DFT results

[dielectric-dependent PBE0] Mg₀.₈Si₀.₂O₀.₈₇N₀.₂₂/GaN interface (remark: a learned potential made the glass): calculated insulator band gap = 4.838 eV
[dielectric-dependent PBE0] Hf₀.₉Dy₀.₁O₁.₉₅/InP interface (remark: a learned potential made the glass; this method failed its lab check; 4f levels left out): calculated insulator band gap = 6.019 eV
[dielectric-dependent PBE0] amorphous B0.7Al0.3O1.5 on GaN (remark: a learned potential made the glass): calculated insulator band gap = 9.244 eV
[dielectric-dependent PBE0] Sc₀.₈La₀.₂O₁.₀₉N₀.₂₇/GaN interface (remark: a learned potential made the glass): calculated insulator band gap = 4.186 eV
[dielectric-dependent PBE0] Er₂Zr₂O₇/GaN interface (remark: a learned potential made the glass; 4f levels left out): calculated insulator band gap = 5.840 eV
[dielectric-dependent PBE0] Si₀.₆Hf₀.₄O₁.₄₅N₀.₃₆/GaN interface (remark: a learned potential made the glass): calculated insulator band gap = 6.304 eV
[dielectric-dependent PBE0] amorphous Ga0.9Al0.1O1.5 on GaN (remark: a learned potential made the glass): calculated insulator band gap = 4.931 eV
[dielectric-dependent PBE0] amorphous Hf0.9P0.1O2.05 on 4H-SiC (remark: a learned potential made the glass): calculated insulator band gap = 6.396 eV
[dielectric-dependent PBE0] amorphous Ca2La2O5 on 4H-SiC (remark: a learned potential made the glass): calculated insulator band gap = 5.056 eV
[dielectric-dependent PBE0] amorphous Zr0.8La0.2O1.63N0.18 on GaN (remark: a learned potential made the glass): calculated insulator band gap = 4.618 eV
[dielectric-dependent PBE0] amorphous Al0.8Y0.2O1.5 on Ge (remark: a learned potential made the glass; this method failed its lab check): calculated insulator band gap = 6.892 eV
[dielectric-dependent PBE0] Hf₀.₈P₀.₂O₁.₈N₀.₂/1L MoS₂ interface (remark: a learned potential made the glass; this method failed its lab check): calculated insulator band gap = 5.952 eV